First-principles data

triclinic BiSb₃Ge₂O₁₀ (space group P1, No. 1) was studied in HSE (remark: doubtful: it includes the strain energy of another functional's geometry), where its energy of mixing from Bi2GeO5 and Sb2GeO5 in the Cmc21 structure equals -7.217 meV/atom. Within HSE, monoclinic BiSbGeO₅ (space group Cm, No. 8) (remark: doubtful: it includes the strain energy of another functional's geometry) is found to have an energy of mixing from Bi2GeO5 and Sb2GeO5 in the Cmc21 structure of 3.449 meV/atom.